Computed values

According to SG4, Ca5MgSe6 (P-62m) has an energy of formation of -1.69 eV per atom.